Relaxed structures from a DFT study of an O vacancy near the interface of Al2O3 on In-terminated InP(001)

They can include metastable forms and reference structures, such as a clean host or a free molecule. Learned potentials proposed many of the starting structures, and made any amorphous part.

A periodic cell (Al58H2In56O97P48, charge +1, net moment 1 μB), relaxed in r2SCAN:
261
Lattice="11.8136 0 0 0 11.8136 0 0.3338 0.4991 31.6408" pbc="T T T"
In 6.479 5.696 0.009
In 0.486 0.123 0.074
O 7.938 10.882 0.06
In 9.022 3.059 0.168
In 2.774 3.303 0.203
In 11.488 6.361 0.182
In 6.099 0.063 0.381
In 8.947 9.273 0.92
In 2.959 9.125 1.035
P 4.534 4.756 1.531
P 7.43 1.792 1.696
P 10.319 4.673 1.692
P 7.344 7.508 1.747
P 1.557 1.726 1.806
P 1.374 7.436 1.847
P 10.664 10.811 1.882
P 4.596 10.683 2.023
In 5.926 3.306 3.14
In 8.993 0.354 3.218
In 0.058 3.234 3.182
In 3.101 6.099 3.206
In 8.879 6.131 3.251
In 0.083 9.146 3.329
In 3.013 0.376 3.374
In 6.017 9.028 3.355
P 4.574 1.823 4.742
P 10.407 1.829 4.746
P 1.584 4.664 4.684
P 7.412 4.682 4.732
P 10.393 7.621 4.716
P 7.539 10.611 4.681
P 4.457 7.627 4.765
P 1.596 10.607 4.789
In 0.08 0.311 6.189
In 6.05 0.282 6.164
In 3.054 3.246 6.217
In 8.931 3.267 6.228
In 0.124 6.18 6.161
In 5.99 6.185 6.222
In 8.974 9.145 6.202
In 3.06 9.156 6.268
P 1.576 1.77 7.682
P 7.485 1.758 7.694
P 4.517 4.722 7.702
P 10.447 4.74 7.673
P 1.564 7.663 7.687
P 7.475 7.69 7.675
P 10.437 10.635 7.675
P 4.57 10.652 7.682
In 3.081 0.316 9.149
In 8.986 6.237 9.14
In 0.1 9.165 9.148
In 8.979 0.299 9.164
In 0.109 3.263 9.153
In 6.017 3.256 9.156
In 3.058 6.212 9.163
In 6.028 9.176 9.171
P 4.54 1.803 10.648
P 10.459 1.781 10.639
P 1.566 4.764 10.642
P 7.505 4.759 10.608
P 4.552 7.679 10.633
P 10.455 7.696 10.649
P 1.585 10.653 10.607
P 7.515 10.64 10.66
In 0.138 0.313 12.115
In 6.059 0.351 12.103
In 3.068 3.313 12.095
In 8.999 3.308 12.074
In 6.063 6.236 12.115
In 11.928 6.237 12.148
In 3.03 9.143 12.056
In 8.999 9.171 12.136
P 4.528 10.628 13.467
P 1.568 1.875 13.572
P 7.536 1.867 13.565
P 4.546 4.792 13.588
P 10.452 4.751 13.626
P 1.574 7.739 13.636
P 7.572 7.659 13.636
P 10.5 10.63 13.61
In 3.097 0.342 14.884
In 6.047 9.232 14.932
In 9.079 0.416 14.989
In 6.017 3.307 15.043
In 11.922 3.313 15.134
In 3.072 6.26 15.067
In 9.037 6.187 15.188
In 11.88 9.131 15.186
P 7.481 10.803 16.315
P 4.688 1.607 16.398
P 1.548 10.835 16.446
P 4.652 7.736 16.493
P 10.5 1.791 16.637
P 1.603 4.839 16.601
P 7.505 4.68 16.651
P 10.568 7.55 16.797
In 3.013 3.001 17.567
In 8.831 9.165 17.603
In 3.146 9.336 17.655
In 6.35 6.514 17.955
In 6.383 0.437 18.202
In 0.333 0.508 18.165
In 9.008 3.183 18.174
O 1.591 8.132 18.433
In 0.577 6.297 18.51
O 7.24 8.222 18.625
O 1.62 2.008 18.834
O 8.022 1.546 19.089
O 4.336 3.262 19.184
H 9.759 4.261 19.304
O 8.547 10.301 19.409
O 2.705 10.375 19.576
O 3.318 5.973 19.652
Al 1.33 9.168 19.81
O 0.748 4.58 19.921
Al 4.563 4.828 19.953
O 6.018 5.836 19.952
Al 7.052 9.336 20.01
O 11.41 9.354 20.063
O 11.517 11.785 20.079
O 5.483 10.114 20.176
Al 1.148 2.905 20.263
Al 10.06 10.66 20.336
O 11.659 6.911 20.619
Al 4.367 2.378 20.777
Al 3.995 10.8 20.78
Al 7.977 1.427 20.881
O 6.231 2.212 20.98
O 11.426 2.452 21.03
Al 3.04 6.776 21.137
O 2.195 8.289 21.116
O 9.519 0.446 21.337
O 2.59 2.85 21.338
Al 0.386 5.466 21.385
O 7.139 8.171 21.402
O 4.362 0.672 21.53
Al 10.9 8.303 21.499
O 4.703 4.032 21.572
Al 6.136 6.693 21.552
O 9.513 9.532 21.625
O 8.491 3.043 21.704
Al 11.314 0.762 21.787
O 7.285 11.899 21.995
Al 10.214 3.243 22.115
Al 6.668 3.628 22.088
O 2.052 5.635 22.142
O 4.466 6.9 22.167
O 3.096 10.456 22.328
O 10.876 4.862 22.399
O 6.858 5.384 22.532
O 1.139 0.804 22.622
Al 5.861 0.884 22.613
Al 2.97 4.074 22.638
O 9.807 7.349 22.641
Al 8.407 8.517 22.689
Al 2.033 9.053 22.687
O 0.25 8.985 22.754
Al 8.874 11.456 22.975
O 10.752 11.417 23.234
O 10.876 2.269 23.438
O 6.282 2.519 23.43
Al 2.432 11.714 23.397
Al 10.18 5.979 23.656
O 1.508 3.709 23.775
Al 0.868 2.063 23.902
O 4.066 4.707 23.881
O 2.738 8.026 23.903
O 8.446 9.93 23.864
Al 3.714 6.508 24.018
O 7.527 7.631 24.017
Al 11.592 10.144 24.031
O 8.698 1.067 24.089
Al 7.202 5.932 24.223
O 8.872 5.103 24.419
O 1.622 10.338 24.386
O 6.022 12.105 24.428
O 2.909 1.175 24.46
O 11.634 6.316 24.625
Al 7.158 1.655 24.693
Al 1.078 5.057 24.927
O 5.191 6.763 24.927
Al 10.175 1.555 25.073
Al 8.076 8.883 25.3
O 12.012 1.346 25.363
Al 4.951 4.583 25.419
O 6.702 4.688 25.371
O 2.532 5.871 25.434
Al 2.283 8.923 25.366
O 10.868 9.475 25.456
O 6.26 9.473 25.563
O 9.337 7.498 25.772
Al 8.419 4.038 25.884
Al 11.252 7.69 25.931
O 10.112 3.229 25.974
Al 5.989 11.164 25.966
Al 3.674 1.368 26.054
O 7.699 2.406 26.145
O 4.557 2.948 26.114
Al 5.31 8.097 26.107
O 3.631 8.689 26.438
O 9.646 12.2 26.423
O 0.948 4.202 26.477
O 1.126 8.245 26.458
O 4.494 11.734 26.672
O 8.489 9.653 26.902
Al 10.161 10.462 26.919
Al 0.688 0.907 26.969
O 4.431 5.277 27.062
Al 2.544 5.005 27.187
O 10.997 6.441 27.226
O 11.992 11.109 27.237
O 2.333 1.377 27.252
Al 11.312 3.517 27.257
Al 9.229 6.564 27.264
O 6.481 7.392 27.279
O 6.859 12.002 27.313
O 8.553 4.965 27.424
Al 8.335 1.212 27.52
Al 2.513 8 27.835
Al 4.763 3.57 27.901
O 11.469 1.911 28.017
O 1.84 6.337 28.152
Al 5.488 6.263 28.322
Al 7.566 8.798 28.264
O 3.016 3.7 28.373
O 10.73 9.37 28.414
Al 5.338 12.04 28.489
O 4.832 1.964 28.557
Al 11.994 6.049 28.597
O 4.077 7.468 28.606
O 5.984 9.645 28.596
O 8.473 2.592 28.687
O 6.095 4.556 28.676
O 8.764 7.415 28.677
O 11.59 4.345 28.836
Al 0.335 10.305 28.782
Al 3.015 1.823 28.909
Al 7.825 4.175 28.913
O 1.917 9.447 28.901
O 9.183 12.042 28.948
O 3.63 11.851 29.28
Al 10.614 1.152 29.407
Al 5.111 8.514 29.593
Al 9.936 8.36 29.683
O 11.369 7.045 29.824
O 8.387 9.491 29.76
O 6.092 7.067 29.94
O 11.735 11.643 29.908
Al 2.96 10.447 29.988
Al 8.026 11.175 29.966
O 6.424 11.976 29.971
O 1.695 2.064 30.114
Al 0.548 3.427 30.177
O 8.116 4.783 30.597
O 10.876 2.421 30.714
O 4.125 9.339 30.735
H 4.276 2.97 30.841
O 1.282 4.685 31.159
O 10.388 8.51 31.409
O 2.098 10.836 31.455

A periodic cell (Al58H2In56O97P48), relaxed in r2SCAN:
261
Lattice="11.8136 0 0 0 11.8136 0 0.3338 0.4991 31.6408" pbc="T T T"
In 6.485 5.698 0.009
In 0.494 0.127 0.073
O 7.929 10.88 0.063
In 9.025 3.057 0.16
In 2.781 3.303 0.203
In 11.495 6.356 0.181
In 6.095 0.07 0.378
In 8.945 9.271 0.912
In 2.962 9.127 1.034
P 4.529 4.77 1.525
P 7.425 1.801 1.688
P 10.312 4.678 1.688
P 7.336 7.516 1.742
P 1.551 1.735 1.804
P 1.371 7.444 1.843
P 10.657 10.817 1.87
P 4.589 10.694 2.02
In 5.918 3.316 3.133
In 8.986 0.361 3.209
In 0.048 3.242 3.18
In 3.094 6.109 3.205
In 8.871 6.139 3.246
In 0.074 9.156 3.322
In 3.003 0.384 3.372
In 6.011 9.038 3.352
P 4.56 1.839 4.73
P 10.392 1.84 4.738
P 1.571 4.677 4.676
P 7.398 4.695 4.723
P 10.379 7.635 4.704
P 7.527 10.625 4.672
P 4.445 7.642 4.758
P 1.581 10.62 4.781
In 6.033 0.298 6.156
In 11.877 0.324 6.187
In 3.039 3.26 6.213
In 8.914 3.279 6.223
In 0.107 6.194 6.154
In 5.975 6.199 6.219
In 8.96 9.158 6.196
In 3.044 9.171 6.264
P 1.556 1.788 7.67
P 7.46 1.777 7.68
P 4.497 4.74 7.691
P 10.424 4.759 7.657
P 1.542 7.683 7.672
P 7.456 7.709 7.663
P 4.548 10.676 7.668
P 10.416 10.652 7.664
In 3.055 0.334 9.15
In 11.898 3.282 9.144
In 8.963 6.254 9.135
In 11.891 9.182 9.144
In 8.949 0.315 9.156
In 5.994 3.275 9.156
In 3.034 6.231 9.155
In 6.008 9.202 9.161
P 4.511 1.826 10.637
P 10.423 1.806 10.612
P 1.534 4.79 10.623
P 7.478 4.782 10.597
P 4.521 7.713 10.605
P 10.428 7.715 10.635
P 1.553 10.674 10.597
P 7.489 10.659 10.649
In 11.897 0.331 12.101
In 6.028 0.37 12.102
In 3.033 3.34 12.088
In 8.969 3.325 12.072
In 6.033 6.278 12.096
In 11.897 6.257 12.147
In 3.003 9.167 12.052
In 8.974 9.188 12.137
P 1.503 1.905 13.528
P 7.506 1.888 13.547
P 4.502 4.85 13.545
P 4.496 10.647 13.453
P 10.418 4.775 13.617
P 7.539 7.682 13.625
P 1.539 7.765 13.624
P 10.457 10.656 13.605
In 3.057 0.4 14.839
In 6.051 9.291 14.94
In 8.992 0.4 15.014
In 5.957 3.343 14.994
In 11.885 3.331 15.131
In 3.036 6.29 15.066
In 8.998 6.206 15.19
In 11.848 9.162 15.181
P 4.651 1.649 16.304
P 1.539 10.855 16.419
P 7.359 10.893 16.378
P 4.634 7.758 16.468
P 10.459 1.799 16.611
P 7.467 4.679 16.625
P 1.572 4.856 16.596
P 10.515 7.598 16.789
In 3.008 3.003 17.535
In 8.744 9.22 17.559
In 3.143 9.365 17.644
In 6.315 6.509 17.937
In 0.305 0.525 18.125
In 8.953 3.157 18.177
In 6.083 0.455 18.434
O 1.585 8.133 18.416
In 0.52 6.321 18.486
O 7.209 8.209 18.611
O 1.6 2.017 18.8
O 8.006 1.548 19.105
O 4.338 3.242 19.168
H 9.741 4.288 19.24
O 8.549 10.246 19.437
O 3.351 5.959 19.639
O 2.715 10.359 19.575
Al 1.345 9.157 19.805
O 0.749 4.58 19.903
Al 4.578 4.798 19.944
O 6.038 5.801 19.947
Al 7.053 9.281 20.03
O 11.508 11.78 20.044
O 11.434 9.351 20.092
Al 1.149 2.905 20.239
O 5.464 9.94 20.333
Al 10.062 10.636 20.329
O 11.647 6.902 20.616
Al 4.373 2.332 20.755
Al 4.02 10.781 20.777
Al 7.99 1.411 20.874
O 6.231 2.187 21.017
O 11.437 2.441 21.03
Al 3.063 6.76 21.118
O 2.194 8.258 21.109
O 9.535 0.428 21.34
O 2.589 2.834 21.315
Al 0.399 5.46 21.368
O 7.207 8.1 21.403
Al 6.154 6.664 21.54
Al 10.918 8.298 21.513
O 4.351 0.656 21.603
O 4.703 4.004 21.565
O 8.5 3.031 21.714
O 9.539 9.53 21.653
Al 11.333 0.739 21.752
O 7.305 11.897 22.017
Al 10.224 3.231 22.112
Al 6.678 3.61 22.097
O 2.067 5.621 22.127
O 4.482 6.88 22.165
O 3.08 10.438 22.309
O 10.895 4.851 22.392
O 6.866 5.364 22.541
O 1.148 0.801 22.612
Al 5.876 0.886 22.621
Al 2.992 4.056 22.614
O 9.833 7.341 22.663
Al 8.43 8.5 22.7
Al 2.047 9.032 22.673
O 0.268 8.968 22.774
Al 8.895 11.443 22.973
O 10.776 11.418 23.239
Al 2.461 11.719 23.367
O 10.883 2.288 23.455
O 6.302 2.521 23.456
Al 10.206 5.958 23.652
O 1.53 3.697 23.768
Al 0.869 2.059 23.888
O 4.078 4.697 23.872
O 2.755 8.019 23.901
O 8.461 9.921 23.874
Al 3.732 6.5 23.994
O 7.54 7.622 24.035
Al 11.622 10.148 24.034
O 8.721 1.052 24.103
Al 7.227 5.92 24.22
O 8.893 5.095 24.425
O 1.644 10.346 24.393
O 6.04 12.104 24.446
O 2.928 1.164 24.457
O 11.653 6.3 24.63
Al 7.183 1.645 24.699
Al 1.101 5.043 24.917
O 5.194 6.752 24.928
Al 10.192 1.553 25.074
Al 8.089 8.88 25.304
O 12.028 1.348 25.363
Al 4.962 4.591 25.412
O 6.718 4.693 25.382
O 2.55 5.859 25.432
Al 2.3 8.927 25.355
O 10.889 9.476 25.458
O 6.273 9.471 25.572
O 9.356 7.502 25.78
Al 8.432 4.035 25.889
Al 11.27 7.685 25.923
Al 3.69 1.368 26.044
O 10.123 3.225 25.988
Al 6.006 11.163 25.975
O 4.565 2.955 26.117
Al 5.321 8.091 26.097
O 7.713 2.403 26.153
O 3.646 8.691 26.435
O 9.665 12.201 26.437
O 0.963 4.199 26.476
O 1.145 8.243 26.451
O 4.514 11.742 26.686
O 8.503 9.654 26.906
Al 10.178 10.459 26.913
Al 0.707 0.908 26.964
O 4.444 5.281 27.065
Al 2.558 5.008 27.179
O 11.014 6.443 27.228
O 12.01 11.111 27.239
O 2.351 1.38 27.25
Al 11.329 3.516 27.256
Al 9.247 6.566 27.267
O 6.489 7.395 27.281
O 6.877 12 27.326
O 8.567 4.967 27.428
Al 8.35 1.215 27.525
Al 2.526 8.002 27.825
Al 4.773 3.575 27.896
O 11.491 1.912 28.022
O 1.855 6.338 28.149
Al 5.496 6.266 28.32
Al 7.578 8.799 28.264
O 3.027 3.706 28.375
O 10.744 9.373 28.417
Al 5.347 12.052 28.487
O 4.845 1.974 28.565
Al 12.011 6.052 28.595
O 4.086 7.472 28.607
O 6.001 9.646 28.607
O 8.482 2.597 28.695
O 6.104 4.559 28.679
O 8.777 7.416 28.679
O 11.602 4.348 28.836
Al 0.35 10.307 28.78
Al 3.027 1.83 28.905
Al 7.834 4.18 28.913
O 1.931 9.449 28.899
O 9.192 12.051 28.963
O 3.64 11.859 29.283
Al 10.629 1.153 29.406
Al 5.121 8.515 29.594
Al 9.949 8.362 29.682
O 11.388 7.05 29.822
O 8.402 9.494 29.762
O 6.099 7.067 29.942
O 11.749 11.645 29.908
Al 2.972 10.451 29.985
Al 8.028 11.177 29.966
O 6.427 11.982 29.972
O 1.709 2.07 30.116
Al 0.559 3.429 30.175
O 8.123 4.79 30.597
O 10.888 2.423 30.713
O 4.135 9.342 30.736
H 4.294 2.962 30.859
O 1.289 4.689 31.159
O 10.39 8.502 31.412
O 2.105 10.839 31.451

A periodic cell (Al58H2In56O97P48, charge +2), relaxed in HSE06:
261
Lattice="11.8136 0 0 0 11.8136 0 0.3338 0.4991 31.6408" pbc="T T T"
In 6.441 5.691 0.029
In 0.479 0.124 0.074
O 7.909 10.858 0.077
In 8.994 3.063 0.178
In 2.748 3.309 0.223
In 11.472 6.348 0.188
In 6.091 0.035 0.418
In 8.926 9.252 0.913
In 2.933 9.114 1.01
P 4.53 4.722 1.565
P 7.433 1.764 1.715
P 10.313 4.653 1.703
P 1.555 1.701 1.811
P 1.372 7.418 1.85
P 7.344 7.478 1.767
P 10.653 10.776 1.882
P 4.582 10.636 2.037
In 8.992 0.313 3.22
In 0.044 3.197 3.178
In 5.924 3.262 3.153
In 3.089 6.072 3.208
In 8.873 6.094 3.259
In 0.068 9.109 3.325
In 3.005 0.334 3.371
In 6.005 8.982 3.359
P 4.571 1.768 4.747
P 1.583 4.617 4.681
P 7.417 4.632 4.741
P 10.394 7.574 4.723
P 7.537 10.558 4.683
P 10.413 1.775 4.751
P 4.458 7.573 4.777
P 1.591 10.558 4.788
In 6.048 0.22 6.154
In 0.078 0.25 6.184
In 3.047 3.19 6.205
In 8.93 3.204 6.218
In 0.12 6.119 6.151
In 5.986 6.123 6.218
In 8.967 9.087 6.195
In 3.048 9.094 6.253
P 1.583 1.7 7.681
P 7.495 1.685 7.689
P 4.521 4.649 7.702
P 10.455 4.665 7.668
P 1.568 7.588 7.685
P 7.481 7.616 7.677
P 4.572 10.573 7.67
P 10.445 10.561 7.676
In 3.089 0.232 9.121
In 8.985 0.221 9.147
In 0.108 3.181 9.136
In 6.019 3.171 9.134
In 3.056 6.13 9.149
In 8.991 6.151 9.119
In 0.097 9.074 9.132
In 6.018 9.09 9.148
P 4.555 1.703 10.633
P 10.477 1.686 10.641
P 1.574 4.668 10.638
P 7.525 4.655 10.595
P 4.558 7.582 10.633
P 10.457 7.599 10.647
P 1.612 10.546 10.585
P 7.506 10.557 10.634
In 3.042 9.047 12.046
In 0.176 0.2 12.07
In 6.07 0.256 12.082
In 3.07 3.194 12.058
In 9.006 3.202 12.059
In 6.077 6.122 12.075
In 11.928 6.128 12.127
In 8.966 9.07 12.086
P 4.587 4.637 13.55
P 4.561 10.523 13.475
P 10.493 10.522 13.536
P 1.626 1.72 13.564
P 7.555 1.748 13.579
P 10.466 4.628 13.622
P 1.583 7.626 13.625
P 7.55 7.563 13.619
In 9.159 0.32 14.946
In 6.013 9.088 14.949
In 3.116 11.984 14.911
In 6.045 3.194 15.043
In 3.145 6.144 14.973
In 11.909 3.105 15.069
In 8.999 6.065 15.124
In 11.822 9.015 15.102
P 7.666 10.551 16.274
P 1.74 4.562 16.42
P 1.432 10.757 16.385
P 4.75 1.447 16.486
P 4.582 7.634 16.512
P 7.477 4.615 16.643
P 10.53 1.648 16.681
P 10.548 7.387 16.724
In 2.831 9.08 17.546
In 3.093 2.868 17.672
In 6.757 0.465 17.812
In 8.963 9.009 17.812
In 6.332 6.463 17.957
In 9.048 3.158 18.108
In 0.587 5.958 18.141
In 0.416 0.378 18.293
O 1.415 7.803 18.421
O 7.251 8.149 18.637
O 1.585 2.025 18.889
O 7.948 1.555 19.075
H 9.798 4.254 19.205
O 4.347 3.29 19.266
O 2.301 10.094 19.369
O 8.37 10.328 19.445
O 3.354 6.03 19.72
O 0.658 4.718 19.888
Al 0.982 8.708 19.853
O 11.075 9.304 19.895
Al 4.581 4.877 20.007
O 6.052 5.854 19.965
Al 6.897 9.282 19.977
O 5.208 9.833 20.031
O 11.459 11.76 20.149
Al 1.096 3.014 20.268
Al 9.925 10.751 20.352
Al 3.568 9.923 20.595
O 11.948 7.258 20.817
Al 7.924 1.475 20.911
Al 4.365 2.515 20.93
O 6.21 2.241 21.018
O 11.368 2.531 20.963
O 2.458 8.458 21.14
Al 3.092 6.816 21.217
O 9.466 0.531 21.328
O 2.549 3.045 21.325
Al 0.403 5.647 21.372
O 7.105 8.231 21.419
O 4.75 4.131 21.63
Al 6.16 6.713 21.576
Al 10.803 8.477 21.574
O 8.491 3.119 21.651
O 9.437 9.715 21.724
Al 11.286 0.856 21.817
O 7.235 11.948 22.017
O 4.241 1.101 22.055
Al 10.22 3.334 22.096
Al 6.711 3.693 22.111
O 2.041 5.718 22.162
O 4.52 6.938 22.207
O 3.055 10.619 22.162
O 10.85 4.999 22.313
O 1.171 0.961 22.508
O 6.907 5.442 22.555
O 9.755 7.454 22.619
O 0.245 9.207 22.628
Al 5.895 1.006 22.734
Al 2.902 4.174 22.707
Al 8.334 8.619 22.736
Al 2.021 9.279 22.8
Al 2.803 0.424 22.886
Al 8.873 11.489 22.986
O 10.757 11.526 23.253
O 10.899 2.331 23.392
O 6.395 2.621 23.481
Al 10.157 6.074 23.64
O 1.464 3.784 23.8
Al 0.941 2.071 23.942
O 4.043 4.773 23.917
O 2.748 8.081 23.87
O 8.394 10.007 23.92
O 7.511 7.699 24.047
O 8.711 1.124 24.086
Al 3.713 6.578 24.088
Al 11.653 10.276 24.051
Al 7.191 6 24.261
O 2.785 1.31 24.425
O 8.877 5.183 24.427
O 1.624 10.275 24.374
O 6.045 0.392 24.491
O 11.613 6.399 24.603
Al 7.208 1.719 24.752
Al 1.042 5.136 24.95
O 5.206 6.822 24.957
Al 10.181 1.608 25.062
Al 8.06 8.948 25.346
O 11.985 1.383 25.361
Al 4.961 4.604 25.433
O 6.71 4.739 25.388
O 2.503 5.947 25.445
Al 2.268 8.943 25.369
O 10.864 9.544 25.43
O 6.248 9.539 25.611
O 9.33 7.566 25.791
Al 8.439 4.1 25.898
Al 11.24 7.769 25.945
Al 3.622 1.417 26.022
O 10.126 3.29 25.956
Al 5.977 11.233 26.006
O 4.543 2.979 26.114
O 7.728 2.473 26.192
Al 5.307 8.153 26.151
O 9.632 0.442 26.431
O 3.618 8.716 26.439
O 0.932 4.271 26.488
O 1.115 8.28 26.477
O 4.473 11.815 26.661
O 8.491 9.71 26.932
Al 10.159 10.515 26.921
Al 0.661 0.952 26.97
O 4.422 5.31 27.057
O 2.306 1.424 27.242
Al 2.535 5.055 27.193
O 10.997 6.49 27.22
O 11.967 11.157 27.245
Al 11.303 3.566 27.264
Al 9.232 6.613 27.274
O 6.494 7.429 27.295
O 8.567 5.01 27.44
O 6.841 12.071 27.35
Al 8.342 1.26 27.551
Al 2.508 8.041 27.836
Al 4.744 3.614 27.902
O 11.451 1.959 28.019
O 1.844 6.38 28.166
Al 5.493 6.296 28.324
Al 7.585 8.832 28.291
O 2.999 3.742 28.36
O 10.738 9.399 28.415
Al 5.33 12.13 28.518
O 4.812 2.029 28.592
Al 11.994 6.09 28.589
O 4.086 7.507 28.588
O 6.013 9.659 28.635
O 8.493 2.637 28.713
O 6.095 4.59 28.658
O 8.771 7.448 28.694
O 11.589 4.388 28.843
Al 0.332 10.346 28.781
Al 2.992 1.872 28.901
Al 7.821 4.209 28.924
O 1.917 9.496 28.893
O 9.17 12.083 28.972
O 3.626 11.897 29.274
Al 10.603 1.195 29.413
Al 5.115 8.531 29.6
Al 9.953 8.386 29.691
O 11.389 7.075 29.831
O 8.414 9.523 29.774
O 11.726 11.683 29.91
O 6.061 7.068 29.967
Al 2.966 10.486 29.975
Al 8.01 11.198 29.975
O 6.414 12.019 30
O 1.674 2.094 30.108
Al 0.531 3.455 30.186
O 8.081 4.788 30.626
O 10.855 2.458 30.72
O 4.113 9.361 30.723
H 4.241 3.036 30.82
O 1.263 4.69 31.194
O 10.374 8.491 31.425
O 2.103 10.858 31.446
